DFT results

crystal, space group, functional, shear elastic modulus [GPa], elastic modulus (E) [GPa]
La2BiO2, I4/mmm, r²SCAN+rVV10, 33, 86
Ca2PbZr3O9, Pnma, r2SCAN, 85, 217
monoclinic KTlSc3Te6, #5, PBEsol, 15, 38
trigonal Sc8O7, #164, r2SCAN, 97, 243
tetragonal CaCu2O4, #88, r²SCAN+U, 59, 153
cubic CaY6O6N2, #225, r2SCAN, 99, 244
monoclinic TlSrMg3V3O12, #15, r2SCAN, 48, 125
orthorhombic CaMnSiS4, #23, r2SCAN, 17, 43
hexagonal PdBe2, #194, r2SCAN, 72, 189
CoAlO3, R-3, r²SCAN+U+rVV10, 162, 405
Ta4MoReN4, Cmmm, r2SCAN, 208, 519
CaBe3TeO7, P63mc, r2SCAN, 99, 244
rhombohedral K7Pd6Se12I, #160, r2SCAN, 12, 31
hexagonal Tc2N, #194, r2SCAN, 181, 466
CaAl2O4, P21, r2SCAN, 50, 126
hexagonal Ca3Mg6Ge2Si3, #176, r2SCAN, 43, 102
CuBe6, R-3, r2SCAN, 86.4, 214
trigonal MgSn3Se4S2Cl2, #164, r²SCAN+rVV10, 18, 45
tetragonal Au2InGa3, #115, r2SCAN, 19, 54
RbHgCdF6, F-43m, r2SCAN, 21, 56
cubic CaMgPdSn, #216, r²SCAN+rVV10, 24, 64
shandite-type Pd3Tl2S2, -, r2SCAN, 16, 45
Ag3TaTe4, P-43m, r²SCAN+rVV10, 11, 27
Tl2Ni2(SO4)3, P213, r²SCAN+U, 39, 100
monoclinic CaSiTeO6, #14, r2SCAN, 61, 150
monoclinic MgGaSiN3, #9, r2SCAN, 112, 281
rhombohedral Ni3PdO8, #166, r2SCAN, 66, 166
orthorhombic Cu2SiTe2Se, #36, r2SCAN, 29, 74
cubic La4MgPd, #216, PBEsol, 17, 46
rhombohedral Ag2HgZn2, #166, r²SCAN+rVV10, 25, 70
tetragonal K2CuNpO6, #87, r²SCAN+U, 32, 80
monoclinic MgAu2O4, #15, r2SCAN, 58, 147